DFT results

DFT (r2SCAN) run on CaSnCl6 in C2/m finished: r²SCAN energy gap without spin-orbit interaction = 2.95 eV